Calculations on Br substituting for O in rock-salt magnesia (in the q = +1 charge state) with HSE06 yield a distance from Br to Mg (the 6 nearest Mg) of 2.33 Å and a stretching force constant between Br and Mg (the 6 nearest Mg) of 8.6 eV/Å².